DFT results

r²SCAN gives Ta_i in amorphous SiO2 (charge 0, mean over cells) (remark: a learned potential made the glass) a Ta Bader charge, initial configuration of migration of 1.97 e, a total spin magnetic moment at the initial NEB endpoint of 1 μB, a distance between Ta and the closest neighboring atom in the initial configuration for migration of 1.89 Å and an E_strain(IS) of the amorphous host, migration of 13.79 eV.

r2SCAN on r2SCAN+rVV10 geometries predicts that a surface Ta atom (bonded to 10 Ta, and to F of the adsorbate; 0.1 Å above the adsorbate-free surface's top heavy atom; one of 5 alike) beside reacted SF6 (split into FS (on Ta) and 5 × F (on Ta)) on clean Ta(110) (coverage 0.81 per nm²) (remark: other products may be lower) has a net Bader charge of the tantalum atom in the ground state of 0.12 e, a Ta Bader charge (core-hole state, incl. hole charge) of -0.57 e and a highest minus lowest initial-state Ta 4f7/2 core-level shift (CLS) among like atoms of 0.36 eV.

r²SCAN gives the Ta-Sr pair (Ta_Hf–Sr_Hf) in ordered Hf0.5Zr0.5O2 (space group Pc) (polar orthorhombic phase, Hf and Zr in alternate (001) planes, charge -1, atom: Ta with 7 O at 1.86 to 2.25 Å, part of the defect) a net Bader charge on Ta in the ground state of 2.91 e.

r2SCAN on r2SCAN+rVV10 geometries predicts that a Ta atom (bonded to 5 Cl, and to O of the surface) of intact adsorbed TaCl5 on clean m-HfO2(001) (coverage 0.95 per nm²) (remark: the surface is metastable, as it has a lower form; at best metastable, as a reacted form is lower) has a net Bader charge of the tantalum atom in the ground state of 2.59 e, a Ta Bader charge (core-hole state, incl. hole charge) of 2.29 e and an adsorbate Bader electron gain in the core-hole state (overstates charge transfer) of 0.49.

r2SCAN on r2SCAN+rVV10 geometries gives a Ta atom (bonded to 5 F and H) of intact adsorbed TaF5 on Si(111), with one H on each top Si atom (coverage 0.87 per nm²) (remark: less sure, as electrons probably drifted into a level that the hole pulls down) a Ta Bader charge (core-hole state, incl. hole charge) of 3.02 e and an adsorbate Bader electron gain in the core-hole state (overstates charge transfer) of 0.22.

r2SCAN on r2SCAN+rVV10 geometries gives a Ta atom (in C12H29N3Ta; bonded to 3 N, and to 2 O of the surface) of the adsorbed product of the step O-H* + Ta(NtBu)(NEt2)3 → O-Ta(NtBu)(NEt2)2* + HNEt2 on hydroxylated monoclinic ZrO2(-111) surface (4.5 bridging OH/nm²) (coverage 0.75 per nm²) (remark: the product may have lower forms) a net Bader charge of the tantalum atom in the ground state of 2.60 e, a Ta Bader charge (core-hole state, incl. hole charge) of 2.36 e and an adsorbate Bader electron gain in the core-hole state (overstates charge transfer) of 0.41.

r2SCAN on r2SCAN+rVV10 geometries gives a Ta atom (in C10H31N5Ta; bonded to 5 N, and to O of the surface) of reacted Ta(NMe2)5 (turned into C10H31N5Ta (with H from the slab, on O)) on hydroxylated anatase TiO2(001), with 4.7 terminal OH per nm² (coverage 0.78 per nm²) (remark: the real surface's full reconstruction is left out; other products may be lower) a net Bader charge of the tantalum atom in the ground state of 2.63 e, a Ta Bader charge (core-hole state, incl. hole charge) of 2.34 e and an adsorbate Bader electron gain in the core-hole state (overstates charge transfer) of 0.16.

r²SCAN predicts that Ta migration by the interstitial mechanism in TiAlN2 (space group I41/amd) (an ordered alloy) has a Q_B(Ta, TS) from Bader charge analysis of 0.95 e, a μ(Ta) at the transition state of 0.01 μB, a defect relaxation volume in the saddle-point configuration of 29.9 Å3, a shortest Ta–N separation in the transition-state geometry of 1.92 Å and a shortest Ta–Al separation in the transition-state geometry of 2.22 Å.